Simulation summary

[r2SCAN on HSE06 geometries] wurtzite aluminium nitride (#186), Na_Al center, charge 0, spin 1, about Cs symmetry, nucleus: N with 3 Al at 1.82 to 1.84 Å and 1 Na at 2.20 Å, 3.55 Å from the atom with the most spin (remark: in a test radical the isotropic part was over 25% off the all-electron value): a_iso(¹⁴N) = 2.50 MHz, axial part b of the ¹⁴N hyperfine interaction (A∥ = a_iso + 2b) = 2.29 MHz